Within DFT-HSE06, BaAs2Te4 in R-3m is found to have a calculated smallest direct gap of 0.670 eV.
Within DFT-r2SCAN, Sn5Ge3Si2 in Cm is found to have a volume of 28 Å³ per atom.
Ag3LuBr6 in No. 146 (at the lattice parameters of Na3LuBr6) was studied in DFT-HSE06, where its calculated smallest direct gap equals 3.451 eV.
kesterite Ag2ZnSnTe4 was studied in DFT-PBEsol, where its shear modulus (Hill average) equals 16.01 GPa, its Young's modulus (Hill average) equals 43.11 GPa, its elastic constant C11 equals 60.49 GPa, its elastic constant C12 equals 40.67 GPa, its elastic constant C13 equals 40.16 GPa and its elastic constant C33 equals 58.51 GPa.
Within DFT-PBEsol, CaPdAg4 in No. 216 is found to have a Drude plasma energy (mean over directions) of 5.193 eV, a resistivity times mean free path, ρλ (mean over directions) of 15.37 10⁻¹⁶ Ω m², a Poisson's ratio (Hill average) of 0.333, a longitudinal speed of sound in a polycrystal of 4.075 km/s, a transverse speed of sound in a polycrystal of 2.038 km/s and an elastic Debye temperature of 256.9 K.
Within PBE0, Ag2CdSiTe4 in No. 121 (at the lattice parameters of Ag2ZnSiTe4) is found to have a calculated band gap of 1.8 eV.
Within DFT-HSE06, Rb2Mg2AsBi in No. 99 is found to have a volume of 32 Å³ per atom.
Cs2ThBrCl4I in I4mm was studied in HISS (remark: doubtful: it includes the strain energy of another functional's geometry), where its energy of mixing from Cs2ThBr5I and Cs2ThCl5I in the I4mm structure equals -0.974 meV/atom.
Within DFT-r2SCAN, BaIrRhO6 in No. 149 (+1% uniaxial deformation along [0001]) is found to have a lowest optical phonon at the zone centre (negative if imaginary) of 81.85 cm⁻¹.
Within DFT-r2SCAN, ordered ZrSiSe0.25S0.75 in No. 107 is found to have a volume of 18 Å³ per atom.
Within PET-OMAD-S (machine-learned potential), BaRh2GeP in No. 107 is found to have a bulk modulus of 77 GPa.
Within r²SCAN+D3(BJ), Mg2Sc2MoWO8 in C2/m (remark: not the ground state; doubtful) is found to have a hole mass (harmonic mean over directions) of 1.562 m_e.